Simulation summary

Formula, Symmetry, Case, Method, Remark, Result
tetragonal Ba2Ca2As2O, No. 139, -, r2SCAN + SOC, "The undoped crystal's own electrons and holes change the coefficient by 10 μV/K or more up to 10¹⁸ per cm³ at 900 K, and the second set's often at heavier doping and lower temperature too. Those values hang on the gap, and on giving electrons and holes the same relaxation time. r2SCAN usually makes a gap too narrow. HSE06 gives these bands a gap of 0.97 eV", undoped carriers of each sign (300 K) 8.6e+12 per cm³
triclinic TiTa2O6, No. 2, -, DFT (r2SCAN), -, nearest neighbours (Ta–O) 1.91 Å; nearest neighbours (Ti–O) 1.92 Å
orthorhombic NbVRhPt, No. 47, -, DFT (r2SCAN), -, field gradient Vzz (Rh) 0.89 ×10²¹ V/m²; field gradient's asymmetry (Rh) 0.17; field gradient Vzz (Pt) -3.95 ×10²¹ V/m²; field gradient's asymmetry (Pt) 0.33
rhombohedral KSmTe2, No. 166, -, hybrid DFT (HSE06), -, "undoped Seebeck coefficient (a, 900 K) -47 μV/K"
rhombohedral Rb2HgSnBr6, No. 148, -, r2SCAN+rVV10, -, field gradient Vzz (Hg) 2.25 ×10²¹ V/m²; field gradient's asymmetry (Hg) 0.00
orthorhombic LaY2Au2Zn2Si4, No. 71, -, DFT (r2SCAN), -, field gradient Vzz (Au) -11.3 ×10²¹ V/m²; field gradient's asymmetry (Au) 0.43; quadrupole coupling size (Au) 150 MHz; highest NQR line (Au) 77.1 MHz
Ti4MoCo3, P4/mmm, -, DFT (r2SCAN), -, bulk over shear modulus 2.23
tetragonal Sc5FeCu4, No. 123, -, r2SCAN + SOC, -, magnetic anisotropy constant -0.26 MJ/m³; magnetic anisotropy energy -0.27 meV per magnetic atom
fergusonite LuTaO4, No. 15, W_Ta center, r2SCAN with HSE06 band edges, -, emission width at 300 K (hole capture at charge 0) 0.68 eV
monoclinic NiPtGa2, No. 12, -, DFT (r2SCAN), -, field gradient Vzz (Pt) 16.2 ×10²¹ V/m²; field gradient's asymmetry (Pt) 0.94
MgRh2IrO6, R3, 193Ir Mössbauer spectrum, DFT (r2SCAN), -, quadrupole splitting (Ir) 4.89 mm/s; field gradient Vzz (Ir) 31.7 ×10²¹ V/m²; field gradient's asymmetry (Ir) 0.00
TaON, C2/m, "interstitial Ta, in the growth that favours it most", r2SCAN with HSE06 band edges, -, formation energy with Fermi level in mid gap -0.46 eV
triclinic BaY2Si2O7F2, No. 2, La_Ba center, r2SCAN with HSE06 band edges, -, transition level above valence band (-2/-3) 6.88 eV; transition level below conduction band (-2/-3) 0.05 eV
orthorhombic V2IrGa, No. 71, -, DFT (r2SCAN), -, quadrupole coupling size (Ir) 634 MHz; highest NQR line (Ir) 325 MHz
tetragonal Cs3Ag2Cl2F5, No. 139, -, DFT (r2SCAN), -, Curie Weiss temperature 22 K
tetragonal CoNiPdPt, No. 119, -, r2SCAN + SOC, -, "orbital moments (spins along c, Ni) 0.048 μB; orbital moments (spins along c, Pd) -0.009 μB; orbital moments (spins along c, Pt) 0.142 μB; orbital moments (spins along a, Ni) 0.040 μB"